Computed values

| crystal | symmetry | system | method | remark | change in charged-state formation energy at E_F = VBM, q = -1, hydrostatic ΔV/V = -1.5% [meV] | change in charged-state formation energy at E_F = VBM, q = -1, hydrostatic ΔV/V = +1.5% [meV] | change in defect formation energy at -2% biaxial strain in the (001) plane for charge state -1, with the Fermi level at the VBM [meV] | change in defect formation energy at +2% biaxial strain in the (001) plane for charge state -1, with the Fermi level at the VBM [meV] | strain-induced shift in formation energy for the lowest-energy defect orientation, uniaxial stress along [100], -1% strain, q = -1, E_F = E_VBM [meV] | strain-induced shift in formation energy for the lowest-energy defect orientation, uniaxial stress along [100], +1% strain, q = -1, E_F = E_VBM [meV] |
|---|---|---|---|---|---|---|---|---|---|---|
| 4H-SiC | P63mc | B on C's site next to B on C's site, in its lowest form at each charge | hybrid DFT (HSE06) | not checked against measurements | 211 | -210 | 312 | -507 | -72 | -158 |